With r2SCAN, we obtain for Ni5AlSiTe2 (No. 107) a cell volume per atom of 15 A^3/atom.
With r2SCAN, we obtain for Y2AsN (No. 62) a cell volume per atom of 20 A^3/atom.